Calculated properties

With PBEsol ΔSCF on r2SCAN+rVV10 geometries, we obtain for a surface Co atom (bonded to 9 Co, and to O of the adsorbate; 0.1 Å above the adsorbate-free surface's top heavy atom; one of 3 alike) beside the adsorbed product of the step MoO2Cl2 → MoO2Cl* + Cl* on adsorbate-free Co(0001) (adsorption density 1.19 nm⁻²) (remark: its lab check passed, but had no case like this; the product may have lower forms; about the mean of a spin-split line) a Co 2p3/2 binding energy shift relative to the substrate peak of -0.18 eV.